DFT results

r²SCAN + spin-orbit coupling gives p-type transport in Ba5Ta2O9(O2) (C2/c, No. 15) a max. power factor/τ (T = 300 K) of 5.3 ×10¹⁰ W/(m K² s), a max. power factor/τ (T = 600 K) of 6.5 ×10¹⁰ W/(m K² s) and a max. power factor/τ (T = 900 K) of 5.7 ×10¹⁰ W/(m K² s).
DFT (r2SCAN) predicts that AuIrS2 (R-3m, No. 166) has an abs(CQ) for Ir of 287 MHz and a position of the highest-frequency peak in the iridium NQR spectrum of 144 MHz.
r²SCAN with HSE06 band edges gives Nb_Mo in DyMoO4Cl (C2/m, No. 12) (at the chemical potential limit most favorable to the defect) (remark: further charges may be stable) a formation energy in the -1 charge state with the Fermi level at the valence band maximum of 3.54 eV.
DFT (r2SCAN) predicts that the Mössbauer signal from 197Au nuclei in La3Pd4Au2 (C2/m, No. 12) has a nuclear quadrupole splitting of Au of 2.48 mm/s, an EFG tensor eigenvalue Vzz for Au of 21.7 ×10²¹ V/m² and a (Vxx − Vyy)/Vzz at the Au site of 0.69.
hybrid DFT (HSE06) gives Ba5Sb3 (P6_3/mcm, No. 193) a calculated electronic band gap of 0.58 eV.
r²SCAN with HSE06 band edges gives V_In in monoclinic double perovskite Sr2InNbO6 an unpaired electron count at charge 0 of 1 and an unpaired electron count at charge -1 of 0.00.
r²SCAN with HSE06 band edges predicts that Nb_i in scheelite-type dysprosium niobate (remark: 4f levels left out) has a transition level (+5/+3) above Ev of 2.99 eV, a transition level (+5/+3) below Ec of 2.47 eV, a triple donor level (+3/+2) above Ev of 3.29 eV, a triple donor level (+3/+2) below Ec of 2.17 eV, a double donor level (+2/+1) above Ev of 3.45 eV and a double donor level (+2/+1) below Ec of 2.01 eV.
DFT (r2SCAN) predicts that apatite-type Sr5V3O12Br (temp. 300 K) has a heat-carrier mean free path (median) of 8.2 nm, a median phonon group velocity (heat-carrying modes) of 2.0 km/s and a median τph (heat carriers) of 4.2 ps.
DFT (r2SCAN) gives MgGaF6 (Fm-3m, No. 225) a spin-wave stiffness of 538 meV Å² and an exchange stiffness constant Aex of 1.9 pJ/m.
DFT (r2SCAN) predicts that the Mössbauer signal from 193Ir nuclei in TiFeIrSn (F-43m, No. 216) has a nuclear quadrupole splitting of Ir of -0.15 mm/s, an EFG tensor eigenvalue Vzz for Ir of -0.96 ×10²¹ V/m² and a (Vxx − Vyy)/Vzz at the Ir site of 0.00.
DFT (r2SCAN) gives Y3GeN (Cmcm, No. 63) a magnetization M of 0.00 μB/atom.
r²SCAN+U gives Eu2O(OH)2 (P-3m1) a magnetic Curie temperature of 58 K, a mean-field estimate of the ordering temperature of 87 K, a θCW of 87 K, a bandwidth of the spin-wave dispersion of 8.4 meV, a spin-wave stiffness of 8.7 meV Å² and an exchange stiffness constant Aex of 0.52 pJ/m.
DFT (r2SCAN) predicts that Pb2Hg4O(NO3)6 (Fd-3m, No. 227) has an EFG tensor eigenvalue Vzz for Pb of 0.159 ×10²¹ V/m², an EFG tensor eigenvalue Vzz for Hg of -57.7 ×10²¹ V/m², a (Vxx − Vyy)/Vzz at the Hg site of 0.00, an abs(CQ) for Hg of 540 MHz and a position of the highest-frequency peak in the mercury NQR spectrum of 270 MHz.
r²SCAN with HSE06 band edges predicts that Tm_Mg in Mg2OSe (Pmmn, No. 59) (2a position (0.25, 0.25, 0.17), optimal growth conditions for forming this defect) (remark: further charges may be stable) has an E_form (EF at midgap) of -0.10 eV.
r²SCAN + spin-orbit coupling gives YCrBr6 (C2, No. 5) a mL(Cr) with the spin axis along [1 0 0.90] of 0.015 μB.
r²SCAN + spin-orbit coupling gives BaMnCl4 (I4_1/amd, No. 141) an orbital magnetic moment of manganese with spins along c of 0.004 μB and an orbital moment of Mn for a-axis magnetisation of 0.005 μB.